DFT results

Formula, Symmetry, Theory, Result
Cs2NiInO4, Cmc21, r2SCAN+U, volume 20.7 Å³ per atom
Mo2Si2O7, C2/m, r2SCAN+U, shear modulus 73 GPa; Young's modulus 193 GPa